Task: estimate the r²SCAN+rVV10 result for La6Ge2PSe3 in #12.
Answer: ΔEf -1.84 eV/atom